At the r2SCAN molecular dynamics level, the recoil ejection of F from the surface of Si0.5Ge0.5(100)-(2×1), with one H on each dimer atom, then modified (H replaced by F: 4.9 per nm²) (kick along the outward normal to the F atom, which has 1 F-Si bond to the surface and is outermost, 1.22 nm² cell at 0 K, one trajectory after a recoil of 5.167 eV) (remark: may be off, as the trajectory didn't conserve energy well) shows a ΔPE at 7.72 fs of 1.08 eV, a ΔPE at 16.59 fs of 2.27 eV, a ΔPE at 48.09 fs of 3.23 eV, a ΔPE at 67.59 fs of 3.40 eV and a ΔPE at 193.59 fs of 3.97 eV.
At the PBE0-D3(BJ)/SMD//B3LYP-D4 level, Al-N bond breaking by H₂SO₄(aq) in AlN modeled as an Al(OH)₂(H₂O)-NHAl(OH)₂(H₂O) cluster (3 further explicit waters, etchant at 1 mol/L, its parts already together, a path on which the metal first binds the new group) (remark: this method missed its lab check; the change with temperature is unreliable; the metal has fewer neighbors than in many solids, so may react far more easily than its film; the metal may hold too few waters; ωB97M-V's barriers on metals are below measured ones; forms with a further bridge, which can be much lower, were left out) shows a log10(k_Eyring/s⁻¹) per bond at 80 °C with 1 mol/L pre-associated etchant of 3.1 and a log10(k_Eyring/s⁻¹) per bond at 160 °C with 1 mol/L pre-associated etchant of 5.0.
At the r2SCAN+rVV10 level, P42/nmc tetragonal HfO₂, Sc on 12.5% of cation sites, compensating O vacancies on 3.12% of O sites (clamped to the polar phase's (001) plane at 0% biaxial strain, in its own lowest orientation, one quasi-random Hf28Sc4O62 cell) (remark: this method missed its lab check; the tetragonal cell is distorted, and is tetragonal only on average) shows a ΔE relative to the polar Pca2_1 film of 16.1 meV per formula unit.
At the HSE06 level, the F_O defect in a-Ga-Zn-O (Ga/Zn = 1/5) (mean over 5 sites with 3 Zn around the defect's anion, Fermi level at the conduction band minimum, against ½F2 and ½O2) (remark: a learned potential made the glass; not checked against measurements) shows a formation energy of the defect in the +1 charge state of -0.56 eV.